First-principles data

## TiIrCuAl (space group F-43m), (110) surface, 6.4 Å film
DFT-HSE06 results
average DOS within approximately ±0.2 eV of the Fermi level: 0.451 states/eV per atom

## Cd4Zn3S7 (space group Imm2)
DD-RSH-CAM results
calculated max. energy gap near EF: 2.785 eV
calculated electronic gap between occupied and empty levels: 2.785 eV

## LuYO4(010) surface (space group No. 8), 9.1 Å slab
DFT-r2SCAN results
surface energy per unit area: 1.55 J/m²

## Ta3WCo6 (space group No. 1)
EAM (force field) results
remark: doubtful: it relaxed to a cell whose proportions differ from the given one's by over 8%
isotropic shear modulus μ (Hill approximation): 69.30 GPa
isotropic Young's modulus in the Voigt–Reuss–Hill (VRH) scheme: 186.9 GPa
max. Γ phonon freq. (computed cell): 324.1 1/cm
enthalpy of mixing ΔH_mix from the Fdd2 end members Ta2Co3 and W2Co3: -6.541 meV/atom
Poisson's ratio (Hill): 0.348
isotropic aggregate VP: 4.702 km/s

## Ru2CoAl3 (space group P4/mmm)
DFT-r2SCAN results
average DOS within approximately ±0.2 eV of the Fermi level: 0.594 states/eV per atom

## ordered Mn2Zr0.5Ti0.5Se4 (space group No. 2)
DFT-r2SCAN results
volume: 21.9 A^3/atom

## Ba3Au4Cu2 (space group No. 12)
DFT-PBEsol results
bulk modulus B: 53 GPa

## Hf2N (space group P-3m1), (10-10) surface, 11.1 Å film
DFT-r2SCAN results
mean nearest-neighbour distance: 2.204 Å
slab thickness d between the centres of the outermost atoms: 9.826 Å
min. internuclear distance: 2.101 Å

## ScNiNO (space group No. 47), neutral O interstitial, 32-atom host supercell, chemical potentials taken from the elemental phases
r2SCAN+rVV10 results
remark: doubtful: it includes the strain energy of another functional's geometry
E_form: 0.68 eV

## Au3Ag8 (space group No. 12)
SevenNet-l3i5 (machine-learned potential) results
volume: 18.1 A^3/atom

## MnB2TiO6 (space group No. 148)
DFT (LDA) results
remark: doubtful: it includes the strain energy of another functional's geometry
ΔEf: -2.66 eV atom⁻¹

## Ca2MgO3 (space group No. 164), Mg-site Ga, on 1 of 4 sublattice sites
DD-RSH-CAM results
calculated max. energy gap near EF: 3.587 eV
calculated electronic gap between occupied and empty levels: 1.855 eV
total spin moment ms of the cell: 0.999 μ_B
max. atomic spin moment ms: 0.417 μ_B